With r2SCAN meta-GGA, we obtain for Ir7Lu [Fm-3m] a volume of 14.9 Å³/atom.